Computed values

According to PBEsol, monoclinic ordered Ge₀.₅Si₀.₅O₂ [C2, no. 5] (biaxial ε∥ = +1.6%, (001) plane) has an electron effective mass of 0.58 mₑ. At the PBE level, hexagonal ordered BaHfSe₁.₅Te₁.₅ [P6̄m2, no. 187] (pressure: 2 GPa) shows a cell length a of 7.420 Å, a c lattice constant of 6.411 Å, a crystal density of 6.798 g/cm^3, an average nearest-neighbor distance of 2.932 Å and an average Hf-site bond length (7 nearest neighbors) of 2.804 Å. At the PBE+D3(BJ) level, rhombohedral Sb₂SSeTe [R3m, no. 160] (biaxial ε∥ = +0.75%, (0001) plane) (remark: without LO-TO splitting) shows a maximum zone-center phonon frequency (no LO-TO splitting) of 225 cm⁻¹. At the HSE06 level, hexagonal ordered Ge₀.₂₅Si₀.₇₅ [P6̄m2, no. 187] shows a calculated band gap of 0.94 eV. According to PET-OMat-S (machine-learned potential), orthorhombic Ag₃CuIn₄ [Pmm2, no. 25] has a wavenumber of the lowest-lying optical phonon at the Brillouin zone centre (negative if imaginary) of 37.39 cm⁻¹. At the PBE level, face-centered cubic Ta shows a near-Fermi-level density of states (DOS, window half-width ≈ 0.2 eV) of 1.231 states/eV per atom and an average vF of 5.498 10⁵ m/s. According to SCAN, Cs2AgBiIBr5 [I4mm] has a mh* (harmonic average over directions) of 0.314 mₑ. At the SevenNet-l3i5 (machine-learned potential) level, NdCoNi2B4 [Pm] shows a Hill-averaged shear modulus GH of 74.34 GPa, a modulus of elasticity (Hill average) of 194.4 GPa, a ν_VRH of 0.308, a vL (polycrystal) of 6.136 km s⁻¹, a polycrystalline transverse sound velocity of 3.233 km s⁻¹ and a Debye temperature from elastic wave velocities of 489.7 K. At the PBE+D3(BJ) level, trigonal ordered W₀.₅Mo₀.₅S₀.₇₅Se₁.₂₅ [P3m1, no. 156] (biaxial ε∥ = -0.75%, (0001) plane) shows an ε⊥ (normal to the (0001) plane) of 0.273 %. At the HSE06@PBE level, Sn2GeSiO8 [P2/m] (+1.5% biaxial strain in the (001) plane) shows a calculated band gap of 2.73 eV. According to PBEsol, Li2La2Ti3O10 [I4/mmm] (+1% biaxial strain in the (110) plane) has an ε⊥ (normal to the (110) plane) of -0.627 %. According to PBEsol, orthorhombic InCuO [Cmme, no. 67] (pressure: 15 GPa) has a cell length a of 5.925 Å, a b-axis lattice constant of 8.823 Å, a c lattice constant of 3.042 Å, a crystal density of 8.116 g/cm^3 and an average nearest-neighbor distance of 1.977 Å. At the PBE level, orthorhombic SnSi₅ [Imm2, no. 44] shows an enthalpy of formation of 0.07 eV per atom. At the SevenNet-0 (machine-learned potential) level, tetragonal YRu₂Si₂ [I4/mmm, no. 139] (remark: without LO-TO splitting) shows a maximum zone-center phonon frequency (no LO-TO splitting) of 366 cm⁻¹. At the PET-OMat-S (machine-learned potential) level, rhombohedral Hf₃Ge₃N₈ [R3, no. 146] (remark: doubtful: the cell is unstable against strain in DFT) shows a bulk modulus B0 of 148 GPa. At the r2SCAN level, Hf2TiIrSi4 [Pm] (-2.25% uniaxial strain along [010], other dimensions held) shows a near-Fermi-level density of states (DOS, window half-width ≈ 0.2 eV) of 0.382 states/eV per atom, a strain-induced change in total energy of 7.239 meV per atom and a σ (uniaxial, tension positive) of -6.650 GPa. According to r2SCAN, monoclinic ordered Si₁.₅Ge₀.₅C [Cc, no. 9] (biaxial ε∥ = +2.4%, (001) plane) has a strain-induced change in total energy of 18.76 meV per atom and a mean biaxial stress (tension positive) of 9.077 GPa. According to rigid-ion Morse (force field), cristobalite SiO₂ [P4₁2₁2, no. 92] has a total energy with respect to the P6222 structure of 46.20 meV per atom. At the PBEsol level, trigonal InAl₂As₃ [P3m1, no. 156] shows a bulk modulus B0 of 66 GPa. At the PBEsol level, rhombohedral ordered Ge₁.₅Si₁.₅N₄ [R3, no. 146] (biaxial ε∥ = -2.4%, (0001) plane) shows an ε⊥ (normal to the (0001) plane) of 1.307 %. At the PBEsol level, trigonal ordered Cd₀.₅Zn₀.₅Se [P3m1, no. 156] shows an elastic stiffness c33 of 106.6 GPa and an elastic stiffness c44 of 17.07 GPa. According to PBE, tetragonal SnGe₂Te₃ [P4/mmm, no. 123] (pressure: 2 GPa) has an average volume per atom of 28.3 A^3/atom. At the HSE06@PBE level, orthorhombic InNbO₄ [Cmmm, no. 65] (pressure: 15 GPa) shows a calculated band gap of 4.30 eV. According to LDA, tetragonal ordered Zr₀.₅Ti₀.₅CoAs [P4̄m2, no. 115] has a wavenumber of the lowest-lying optical phonon at the Brillouin zone centre (negative if imaginary) of 144.4 cm⁻¹.